DFT results

1. monoclinic InAlO3 (indium aluminum oxide) (space group Cm, No. 8), ε_biax = -1% in the (001) plane: LDA volume 10.6 Å³/atom
2. 3R-InSe, +1.6% uniaxial strain parallel to [11-20]: PET-OMat-S+D3(BJ) (machine-learned potential) energy relative to the unstrained cell 1.201 meV/atom, uniaxial stress, positive in tension 0.817 GPa
3. MoTe2 (molybdenum telluride), 2D slab, biaxially strained in plane by +1%: MACE-MPA-0 (machine-learned potential) lowest optical phonon at the zone centre (negative if imaginary) 109.8 cm⁻¹
4. BeZnO2 (space group P3m1), -1.5% uniaxial strain along [1-100]: PBE volume 9.5 Å³/atom
5. monoclinic SnSi2Ge3 (space group Cc, No. 9), ε_biax = +1.5% in the (001) plane: r2SCAN volume 24.0 Å³/atom
6. cubic Ag2O (silver oxide) (space group Fm-3m, No. 225), at the lattice parameters of Na2O: PBEsol density of states at the Fermi level 0.734 states/eV per atom, mean Fermi velocity 1.002 10⁵ m/s, elastic constant C11 198.7 GPa, elastic constant C12 120.7 GPa, elastic constant C44 -7.70 GPa
7. HfZr2WI12 (space group R-3m): PET-MAD-S 1.6 (machine-learned potential) volume 45.7 Å³/atom
8. trigonal VWS3Se (space group P3m1, No. 156), at the lattice parameters of TaWS3Se: PBE+D3(BJ) theoretical band gap 0.00 eV
9. TiMoS2Te2 (space group P-6m2), +1.5% biaxial strain in the (0001) plane, other dimensions held: LDA net moment 0.00 μB/atom
10. hexagonal ordered W0.5Mo0.5S2 (space group P-6m2, No. 187): GFN1-xTB (tight binding) (remark: doubtful: it relaxed to a cell whose proportions differ from the given one's by over 8%) volume 17.3 Å³/atom
11. hexagonal CdGeAs4N2 (space group P-6m2, No. 187): PBE density of states within about 0.2 eV of the Fermi level 0.437 states/eV per atom
12. Fe2Co3Pt3 (space group P-4m2), -1.2% uniaxial strain along [001]: PBEsol density of states within about 0.2 eV of the Fermi level 0.817 states/eV per atom, spin polarisation near the Fermi level -51.14 %, largest spin moment on one atom 3.010 μB
13. RuCo4Si10 (space group R-3m), -1.5% uniaxial strain along [0001]: LDA density of states within about 0.4 eV of the Fermi level 0.386 states/eV per atom
14. orthorhombic Cs2SnBr3I3 (space group Fmm2, No. 42): PBE energy of formation -1.21 eV/atom
15. zinc-blende Sn0.5Ge0.5: LAK bulk modulus 47 GPa
16. orthorhombic NbW2MoSe8 (niobium tungsten molybdenum selenide) (space group Pmm2, No. 25), -1.2% uniaxial strain parallel to [001]: GFN1-xTB (tight binding) volume 18.5 Å³/atom
17. Ge2SeTe (space group P3m1), +1.5% uniaxial strain along [11-20]: HSE06 theoretical smallest direct gap 0.604 eV
18. cubic ordered Ba0.5Sr0.5TiO3 (space group Fm-3m, No. 225), ε_biax = +1% in the (110) plane: PET-OMat-S+D3(BJ) (machine-learned potential) energy relative to the unstrained cell 2.777 meV/atom, mean in-plane stress, positive in tension 3.500 GPa
19. orthorhombic ordered Co2Hf0.5Ti0.5Si2 (space group Cmmm, No. 65): PBEsol density of states within about 0.2 eV of the Fermi level 0.550 states/eV per atom
20. tetragonal ordered Sn0.2Si0.8C (space group I-4m2, No. 119): PBE (remark: without LO-TO splitting) top optical phonon 862 cm-1
21. trigonal ordered Cd0.25Zn0.75S0.875Se0.125 (space group P3m1, No. 156): PET-OMAD-S (machine-learned potential) bulk modulus 69 GPa
22. monoclinic intermetallic Ca3Co3In (space group Pm, No. 6): PBE largest spin moment on one atom 1.170 μB
23. In2S3 (space group R-3c): HSE06@PBE theoretical band gap 1.62 eV; vs experiment: In2S3 (β, I41/amd): band gap = 2.0 eV (direct)
24. cubic LiCuTi4S8 (lithium copper titanium sulfide) (space group F-43m, No. 216): PBEsol energy of formation -1.33 eV/atom